crystal & case & method & remark & transition level above valence band of amorphous In2O3 (0/-1) [eV] \\
\hline
interstitial oxygen near the interface between amorphous HfO$_2$ and the underlying amorphous In$_2$O$_3$ & z = 6.9 Å into a-In$_2$O$_3$ (z = 0 at interface 1), nearest bonded atoms 2 O at q = +2 and 4 In at q = -2 & HISS & one site in one model; one charge is only metastable; the glass itself may hold the carrier; its depth differs with its charge; the same calculation in HSE06 missed its lab check & 3.28 \\